First-principles data

r2SCAN predicts that Mo_Al in vanadium aluminium carbide (V₂AlC) (space group P6₃/mmc, hexagonal) has a magnetic moment of Mo of 0 μB, a relaxation volume of 1.5 Å³, a shortest Mo-V distance of 2.72 Å and a shortest Mo-Al distance of 2.85 Å.